Calculated properties

[r²SCAN on r²SCAN+rVV10 geometries] pristine Pt(111), surface Pt atom (bonded to 9 Pt, and to O of the adsorbate; 0.1 Å above the adsorbate-free surface's top heavy atom) beside intact adsorbed HCOOH, coverage 0.94 × 10¹⁴ cm⁻²: ground-state Bader charge of Pt = 0.14 e, Bader charge of Pt with the core hole (hole charge included) = 0.16 e